Simulation summary

The reaction Ge-Se + HCl → Ge-Cl + H-Se of one molecule with one Ge-Se bond in GeSe2 glass (at one 2.35 Å bond picked as typical, with the attacked Ge bonded to 4 Se, and the leaving Se to 2 Ge at an angle of 107° to the bond, in the product) was studied in r2SCAN+rVV10 (remark: a learned potential made the glass), where its Bader charge of the attacked Ge equals 1.16 e, its Bader charge of the leaving Se equals -0.28 e, its Bader charge of the molecule's Cl equals -0.57 e and its Bader charge of the transferred H equals 0.03 e.
the elementary step IrCl(CO)3* → IrCl(CO)2* + CO* on Ir(111) in the presence of 5.8 preadsorbed CO per nm² (1.03 nm² cell) was studied in optB88-vdW//rev-vdW-DF2 (remark: the same calculation in rev-vdW-DF2 missed its lab check on clean surfaces' barriers; the layer rearranges into a higher form than its reference, and a lower one may exist), where its activation barrier from the adsorbed reactant equals 0.27 eV, its energy of the transition state relative to the gas-phase reactant equals -2.12 eV and its energy of the transition state less that on the clean surface, both relative to the gas equals 1.09 eV.
Within r2SCAN+rVV10, a 5-atom Au cluster on bare CoSi2(111), ending in a Si-Co-Si trilayer (lowest heaped or upright form) is found to have a shortest Au-Au distance within the cluster of 2.69 Å, a shortest distance to a surface Si atom of 2.46 Å, a net Bader charge on the cluster of -1.44 e, a net Hirshfeld spin moment on the cluster of 0.0 μB and an adhesion energy against the free cluster frozen in this shape (positive if bound) of 11.37 eV.
Within PBEsol ΔSCF on r2SCAN+rVV10 geometries, a surface F atom (bonded to Hf, and to Al of the adsorbate; 2.2 Å below the adsorbate-free surface's top heavy atom) beside intact adsorbed AlCl3 on a-HfO2 (6.7 F/nm²) (coverage 0.84 per nm²) (remark: its lab check passed, but had no case like this; one small patch, and a learned potential made the glass; the surface is metastable, as it has a lower form) is found to have a core-level F 1s binding energy (from the vacuum level of the adsorbate-free surface, calibrated to one measured line) of 692.32 eV.
interstitial Si near the interface of SiO2 on Si3N4 (6.6 Å into the amorphous Si3N4 from interface 2, bonded to 4 N at charge +4, bonded to 1 H + 2 N + 1 Si at charge -2) was studied in HSE06 (remark: one site in one model; a metastable level; its rebonding leaves an atom further out short of a bond; the defect moves or rebonds away from this site; not converged with the cell's size; this method missed its lab check; includes rebonding), where its vertical level above valence band of amorphous Si3N4 (charge 0 to +1) equals 0.35 eV, its relaxation energy after the vertical transition (charge 0 to +1) equals 1.36 eV and its mass-weighted displacement ΔQ between the charge states (+1/0) equals 10.8 amu^½ Å.
Within transition-state theory on HSE06-D3(BJ)//r2SCAN+rVV10 with a CCSD(T) cluster correction, the reaction NH2* → NH* + H* (decomposition of an adsorbed fragment; the group's H moves to a surface C atom that is two bonds from its site) at two neighbouring top atoms (C-NH2 and bare C) on diamond(111) surface, elsewhere covered by H (0.88 nm² cell) (remark: r2SCAN+rVV10 missed its lab check on barriers) is found to have a log10 of the rate constant of crossing the barrier in s⁻¹ (700 °C) of 5.8, a log10 of the rate constant of crossing the barrier in s⁻¹ (900 °C) of 7.0 and a log10 of the rate constant of crossing the barrier in s⁻¹ (1100 °C) of 7.9.
Within PBEsol on HSE06 geometries, Ti on Zr's site next to interstitial O in monoclinic ZrO2 in P21/c (charge +1, spin 1/2, about C1 symmetry, nucleus: O with 2 Zr at 2.06 to 2.08 Å and 1 Ti at 2.10 Å, 3.2 Å from the atom with the most spin) (remark: the sign means little, as η is near 1) is found to have a quadrupole coupling eQVzz/h of ¹⁷O of -1.55 MHz.
A substitutional Be impurity at the Mo site (Be(Mo)) in moly disilicide in I4/mmm, tetragonal (rich limits set by the pure elements or spontaneous vacancies, ignoring other compounds) was studied in optB86b-vdW on r2SCAN geometries (remark: not checked against measurements; may not be converged with the cell's size), where its solution energy (Mo-rich, Be from bulk Be) equals 3.79 eV and its solution energy (Si-rich, Be from bulk Be) equals 2.41 eV.
Within HSE06, wurtzite Zn0.67Mg0.33O with 4.17% Be on the cation sublattice (stress-free, one quasi-random Zn30Mg16Be2O48 cell) (remark: this method missed its lab check) is found to have a calculated band gap (counting any defect levels) of 3.40 eV.
Within HSE06, Fe on Ga's site next to Hf on Ga's site in β-Ga2O3 in C2/m (charge +1, spin 5/2, on the Ga site with 6 O at a mean 2.00 Å and the Ga site with 6 O at a mean 2.00 Å, about C1 symmetry, nucleus: O with 1 Ga at 1.85 Å, 1 Fe at 2.01 Å and 1 Hf at 2.01 Å, 2.01 Å from the atom with the most spin) is found to have a principal ¹⁷O hyperfine value (smallest in size) of -9.20 MHz, a principal ¹⁷O hyperfine value (middle in size) of -10.3 MHz, a principal ¹⁷O hyperfine value (largest in size) of -16.4 MHz and a core-polarization part of the isotropic ¹⁷O hyperfine coupling of 2.61 MHz.
a free-standing rutile (P42/mnm) SnO2(110) slab with 4 cation layers (2×1 cell, with 4 HF taken up on each face per 43 Å² cell) was studied in PBEsol on r2SCAN+rVV10 geometries (remark: not checked against measurements; some molecules are loosely bound and turn easily; sensitive to the arrangement of H), where its magnitude of the difference between its faces' vacuum levels equals 0.00 eV.
Within LDA, a perovskite (SrHfO3)_8 cell with Mg occupying 1 and W occupying 1 of the Hf positions (lowest arrangement found, stress-free, space group P-1, pseudocubic axes a ≤ b ≤ c, single domain at 0 K and fixed strain) (remark: the same calculation in r2SCAN+rVV10 missed its lab check) is found to have a lowest principal static permittivity of 27.6, a middle principal static permittivity of 32.3 and a highest principal static permittivity of 39.7.
Interstitial N in HfZrO4 in Pc (net spin 1 μB at charge -2 and 0 μB at charge -3) was studied in r²SCAN (remark: one charge is never the lowest (negative U); the same atoms are lower as another defect; the host also self-traps holes; such values missed their lab check), where its emission width at 0 K (hole capture at charge -3) equals 0.50 eV.
A surface Ni atom (bonded to 9 Ni, and to C and Co of the adsorbate; 0.1 Å above the adsorbate-free surface's top heavy atom) beside the adsorbed product of the step CoCp(CO)2 → Co(C5H5)(CO)* + CO* on clean (111) surface of nickel (coverage 1.20 per nm²) was studied in PBEsol ΔSCF on r2SCAN+rVV10 geometries (remark: its lab check passed, but had no case like this; its calibration, in a metal, may not carry over; the product may have lower forms; about the mean of a spin-split line), where its core-level Ni 2p3/2 binding energy (from the Fermi level, calibrated to one measured line) equals 852.19 eV.
the reaction CCHCHCHCCHCHC* → CHCHCHC* + CCHCHC* on Rh(111) precovered with 6.0 O per nm² (1.01 nm² cell) was studied in rev-vdW-DF2 (remark: not checked against measurements; the layer rearranges into a higher form than its reference, and a lower one may exist), where its reaction energy (each species adsorbed separately) equals 0.41 eV.
The Si-H pair (Si(N)–H(i)) in β-trisilicon tetranitride (on the N site with 3 Si neighbours at a mean 1.74 Å, net spin 1 μB at charge +1 and 0 μB at charge 0) was studied in HISS (remark: one charge is never the lowest (negative U); from an extrapolated curve; such barriers missed their lab check, and real ones can be far lower), where its classical capture barrier from the configuration-coordinate curves (hole capture at charge 0) equals 0.07 eV.
Within r2SCAN+rVV10, the reaction 1/2 H2(g) → H(surface) on bare Co(0001) following hydrogen adsorption, 9.5 × 10¹⁴ cm⁻² H added (0.63 nm² cell) (remark: this method missed its lab check) is found to have a mean reaction energy (from zero up to this coverage) of -0.61 eV and a mean reaction energy (from 6.3 per nm² up to this coverage) of -0.58 eV.
Within r²SCAN, V_N near the Al2SiO5/GaN(0001) interface (4.1 Å into the GaN from interface 1, the Ga face, (0001), of GaN against Al2SiO5, total charge +2, reaction: H in the N vacancy → the vacancy + H on a nearby anion) (remark: one path at one site in one model; only H's modes are counted; not checked against measurements) is found to have a zero-point correction to the forward barrier (with hydrogen) of 0.000 eV, a zero-point correction to the forward barrier (with deuterium) of 0.000 eV, a zero-point correction to the reverse barrier (with hydrogen) of -0.156 eV, a zero-point correction to the reverse barrier (with deuterium) of -0.110 eV, a zero-point correction to the reaction energy (with hydrogen) of 0.155 eV and a zero-point correction to the reaction energy (with deuterium) of 0.110 eV.
Ga on Si's site next to a vacancy of Si in zinc-blende SiGe in F-43m (an ordered alloy, charge 0, spin 1/2, about C1 symmetry, nucleus: Si with 4 Ge at 2.39 to 2.42 Å, 6.0 Å from the atom with the most spin) was studied in r2SCAN on HSE06 geometries (remark: the isotropic part lacks core polarization), where its isotropic ²⁹Si hyperfine coupling a equals -16.3 MHz and its axial ²⁹Si hyperfine coupling b (A∥ = a + 2b) equals -3.52 MHz.
Within rev-vdW-DF2, the transition state for diffusion of B into the N-terminated ε-TaN(10-11) surface (1.2 B atoms/nm², between its most stable site on the surface and that up to 2.15 Å deep) (remark: the saddle leads to a state with a displaced host atom) is found to have a largest displacement of a host atom of 0.86 Å and a strain energy of the host lattice of 3.16 eV.
Within binary-encounter-Bethe (BEB) theory on G0W0 levels//ωB97X-D3(BJ), gaseous c-Si5H10 (name: cyclopentasilane) (remark: not checked against measurements) is found to have a total electron-impact ionization cross section at 10 eV of 0.134 Å², a total electron-impact ionization cross section at 12 eV of 1.52 Å², a total electron-impact ionization cross section at 15 eV of 5.30 Å², a total electron-impact ionization cross section at 20 eV of 11.3 Å², a total electron-impact ionization cross section at 30 eV of 18.6 Å² and a total electron-impact ionization cross section at 50 eV of 22.4 Å².
The band of the antisymmetric C-H stretch of CH3 bonded to Al (2 modes per cell) at the reacting site after the step O-SiMe3* + AlMe2(OiPr) → O-AlMe(OiPr)* + SiMe4 (earlier: SiMe3(NMe2) binds at O-H and loses NMe2 as HNMe2) on SiO2(101) (α-cristobalite, 4.9 single silanols/nm²) (1.6 nm² cell) was studied in rev-vdW-DF2 (remark: the product may have lower forms), where its mean length of the stretching bonds equals 1.104 Å.
a shorted capacitor of polar (Pca21) Hf0.5Zr0.5O2 (001) on Ti-ended TiN(111) and under Ta(110) (8 cation planes thick, ordered alloy, rock-salt TiN and bcc Ta strained to fit the film, abrupt single-domain model, polarization counted from cubic fluorite, polarized toward the top interface) was studied in r2SCAN+rVV10 (remark: not checked against measurements), where its out-of-plane electric field in the film (negative if it opposes the polarization) equals 4.1 MV/cm.
The B-N pair (B(C)–N(C)) in β-carborundum (3C polytype, charge +1, spin 1/2, about Cs symmetry, nucleus: N with 4 Si at 1.88 to 1.92 Å, part of the defect, 3.11 Å from the atom with the most spin) was studied in PBEsol on HSE06 geometries, where its isotropic ¹⁴N hyperfine coupling a equals -0.42 MHz, its axial ¹⁴N hyperfine coupling b (A∥ = a + 2b) equals 0.03 MHz, its quadrupole coupling eQVzz/h of ¹⁴N equals -0.35 MHz and its net spin on the atom (in its Voronoi cell) equals -0.001 electrons.
Within RPBE on r2SCAN geometries, vacancy-mediated migration of Be in ruthenium monoaluminide in Pm-3m, cubic (on Ru's site, paired with a vacancy of Ru, rich limits set by the pure elements or spontaneous vacancies, ignoring other compounds) (remark: the same calculation in r2SCAN missed its lab check; an upper bound; diffusion in real samples may be far faster) is found to have an activation energy of diffusion with equilibrium vacancies (Ru-rich) of 3.55 eV and an activation energy of diffusion with equilibrium vacancies (Al-rich) of 2.28 eV.
Within r²SCAN, an O atom (bonded to 1 In and 2 Ga; to 2 Ga without the defect; 3.52 Å from the defect) at an O vacancy (charge 0; the missing O was bonded to 1 In and 2 Ga; nearest metals Ga at 1.4 Å, In at 2.0 Å, Ga at 2.7 Å, Ga at 2.9 Å and Ga at 3.3 Å) in a-InGaO (In:Ga = 1:5) (remark: such values missed their lab check; a learned potential made the glass) is found to have a quadrupole coupling C_Q of ¹⁷O of 5.37 MHz and a field-gradient asymmetry η of 0.08.
Within LAK on r2SCAN geometries, an O atom (bonded to 1 In and 2 Ga; to 1 In, 1 Ga and 1 Zn without the defect; 3.44 Å from the defect) at interstitial H (charge -1; as a hydroxyl; nearest metals Zn at 2.4 Å, Ga at 2.5 Å, Zn at 2.6 Å, Ga at 2.6 Å and In at 3.1 Å) in a-In–Ga–Zn–O with cation ratio In:Ga:Zn = 1:4:1 (remark: such values missed their lab check; a learned potential made the glass; metals trap two of the electrons, and in HSE06 such forms are almost never as stable as charge +1; includes a lasting rearrangement of the glass) is found to have a quadrupole coupling C_Q of ¹⁷O of 5.70 MHz.
Within RPBE//r2SCAN+rVV10, the removal of one surface atom as CuCl(g) on Cu2O(111) (initially clean) + 14.5 HCl(ads) per nm² (1.24 nm² cell) (remark: not checked against measurements; a rebuilt layer, which a real surface needn't reach; an upper bound) is found to have a removal energy (at the easiest site found, with any ligands taken from the surface) of 0.77 eV.
Within r2SCAN+rVV10//rev-vdW-DF2, the reaction HfH(NH2)CpCl2* → Hf(NH2)CpCl2* + H* on Hf/N-terminated HfN(100) (remark: the same calculation in rev-vdW-DF2 missed its lab check) is found to have an activation barrier from the adsorbed reactant of 0.93 eV.
Within r2SCAN-D4/SMD//B3LYP-D4, the aqueous cleavage of the Si-H bond of Si(SiH3)3-H (a cluster model of silicon) by HF (4 further explicit waters, etchant at 1 mol/L, associative path) (remark: this method missed its lab check; the change with temperature is unreliable) is found to have a log10 of the Eyring rate per bond in s⁻¹ (80 °C, 1 mol/L of etchant) of -1.3.
4H-SiC (space group P6₃mc) in which Tl replaces 6.25% of the C atoms (3.0×10²¹ cm⁻³) (periodic array of neutral dopants, site beside 4 Si (hexagonal), at the undoped r2SCAN lattice, site symmetry 3m, no spin-orbit coupling) was studied in HSE06 on r2SCAN geometries (remark: not checked against measurements; the structure may be peculiar to so small a cell; another form is close in energy, and other methods may prefer it), where its calculated mean energy of the second-lowest impurity band in the gap (above the valence band edge) equals 1.95 eV, its calculated bottom of the second-lowest impurity band in the gap (above the valence band edge) equals 1.52 eV, its calculated top of the second-lowest impurity band in the gap (above the valence band edge) equals 2.24 eV, its filling of the second-lowest impurity band in the gap equals 100 %, its share on Tl of the second-lowest impurity band in the gap equals 32 % and its share on Tl's neighbors of the second-lowest impurity band in the gap equals 25 %.
Within ωB97M-V/C-PCM//B3LYP-D4, the aqueous cleavage of the Si-O bond of SiF-O at a corner of the cube Si8O12, whose other corners bear H (a cluster model of SiO2) by acid hydrolysis with H3O⁺ (3 further explicit waters, etchant at 1 mol/L, associative path) (remark: this method missed its lab check; the change with temperature is unreliable; probably too high, as the hydronium must stay beside the bond) is found to have a log10 of the Eyring rate per bond in s⁻¹ (80 °C, 1 mol/L of etchant) of -5.2 and a log10 of the Eyring rate per bond in s⁻¹ (160 °C, 1 mol/L of etchant) of -3.8.